First-principles data

r²SCAN gives HfZr3Pd4Ge4 (Cm) a mean nearest-neighbour (NN) distance of zirconium for a coordination number of 14 of 3.050 Å and a mean nearest-neighbour (NN) distance of hafnium for a coordination number of 14 of 3.041 Å.